First-principles data

[r2SCAN] RbPSe3 (Immm, No. 71), in the RbPS3 lattice: theoretical smallest valence-to-conduction band gap at the same k-point = 0.871 eV
[PBEsol] PdInSn (Cmmm): isotropic aggregate VP = 3.661 km s⁻¹, vt (polycrystal) = 1.819 km s⁻¹, elastic-constant Debye temperature TD = 219.6 K
[rVV10] InSbS3 (Pmn21), on the lattice of BiSbS3 (remark: doubtful: a control may not isolate what it is meant to, or may not be quite as described): minimum optical phonon frequency ω_min at the Γ point (imaginary modes negative) = -45.01 cm-1
[HSE06] 6H-SiC (P63mc), at 7.5 GPa: theoretical energy gap = 2.9 eV [measured: SiC (α (mainly 6H), P63mc) at ambient pressure: band gap = 2.86 eV (298 K)]
[HSE06] CaLaAuZn (F-43m, No. 216): ΔHf = -0.6 eV per atom
[SG4] Mg3Cu2In (P4/mmm, No. 123): theoretical energy gap = 0.0 eV
[LDA] SrMoO4 (P2_1/m, No. 11) (remark: doubtful: it includes the strain energy of another functional's geometry): ΔHf = -2.8 eV per atom [measured: SrMoO4 (I41/a): formation enthalpy = -370 kcal/mol (298 K)]
[PBEsol] H4PbNCl3 (R3), at 8 GPa: minimum optical phonon frequency ω_min at the Γ point (imaginary modes negative) = 55.37 cm-1, mean high-frequency relative permittivity = 4.178, long-wavelength refractive index n∞ averaged over polarisation directions = 2.044
[PBEsol] V3Al (P4/mmm), -0.8% biaxial strain in the (100) plane: minimum optical phonon frequency ω_min at the Γ point (imaginary modes negative) = 184.1 cm-1
[WC] Sr2Sn (Fm-3m, No. 225) (remark: without LO-TO splitting): highest phonon wavenumber at q = 0 (without LO–TO splitting) = 112 cm-1
[vdW-DF] Sr3Ca3GeO8 (C2/m, No. 12) (remark: doubtful: it includes the strain energy of another functional's geometry): mixing energy relative to Ca6GeO8 and Sr6GeO8 in the Fm-3m structure = 29.27 meV per atom
[PBEsol] TiRhSn (P6_3/mmc, No. 194): minimum optical phonon frequency ω_min at the Γ point (imaginary modes negative) = 69.58 cm-1, phonon-limited basal-plane resistivity at room temperature = 43.42 μΩ-cm, phonon-limited electrical resistivity ρc at room temperature = 13.10 μΩ-cm, e-ph coupling constant = 0.487, electron mean free path at room temperature = 4.328 nm
[PET-OMAD-S (machine-learned potential)] NbP2 (C2/m, No. 12): atomic volume = 16 Å³ per atom
[rVV10] WTa2S5Te (P3m1, No. 156) (remark: without LO-TO splitting): highest phonon wavenumber at q = 0 (without LO–TO splitting) = 394 cm-1
[MACE-MPA-0 (machine-learned potential)] TiNb3 (Fm-3m, No. 225): ΔHf = 0.0 eV per atom
[PBEsol] Sr2CuZn (Amm2, No. 38): room-temperature resistivity = 20 μΩ-cm